{"compound": "SnAs2Po4", "space_group": "R-3m", "method": "r2SCAN+rVV10", "C_abs/V of a small sphere in water (400–700 nm) [μm²/μm³]": 5.3, "C_abs/V of a small sphere in water (700–1350 nm) [μm²/μm³]": 1.3}